According to r²SCAN, lanthanum stannate pyrochlore has a ρ of 6.75 g/cm³, an energy relative to competing phases of -120 meV atom⁻¹ and a cohesion energy of 5.93 eV/atom.

According to r²SCAN, for the best-conducting or the mean polarisation, Cu₄Si₄Y₃ (space group #71) (remark: above a zero of ε1 at 1.06 eV that is too damped to count) has an energy of the lowest-lying plasmon mode for the most conducting or the mean polarization of 15.77 eV.

At the HSE06 level, O₇Si₂V₂ (space group #2) shows a MFP below which phonons contribute 50% of κ_lat at 300 K (HSE06, BTE) of 20.5 nm, a fraction of the scattering of heat-carrying phonons arising from four-phonon (4ph) processes in an HSE06 Boltzmann transport calculation at 300 K of 15.2 % and a ΔκL/κL from natural to isotopically pure composition (HSE06, 300 K) of 0.15 %.

According to r²SCAN+rVV10, CdGeTe₄Tl₂ (space group #121) has a net magnetic moment μ of 0.00 μB/atom.

At the r²SCAN level, the Pd₂Y₃Zn₉ (011) surface (space group #71) shows a surface formation energy of 1.29 J/m^2.

According to HSE06, GeVO4 (space group I41md) has a calculated direct band gap of 2.92 eV and a bandgap calculated with spin–orbit coupling (SOC) of 2.87 eV.

At the r²SCAN level, IrMn₃ (space group #194) shows a site magnetic moment (max.) of 3.75 μB, a spontaneous magnetization of 0.83 T, a modulus of the electron spin polarization P(EF) of 33 % and an energy gain of the FM state over the most stable alternative spin configuration of -333 meV per magnetic atom. Measurements on IrMn3 (phase not stated) find an ordered moment of 2.6 μB (for Mn).

At the phonons alone in r²SCAN, at 300 K level, B₄V₃ (space group #71) shows an electron λ_mfp (300 K, r2SCAN, any SOC correction applied) of 9.8 nm and an intrinsic (phonon-limited) resistivity ρe-ph at T = 300 K (r²SCAN plus SOC correction, if any) of 10.17 micro-ohm cm.